Calculated properties

## Sn₂InSbTe₅ [P2₁], 2D sheet, 2 layers thick
rVV10 results
cleavage energy: 0.77 J/m2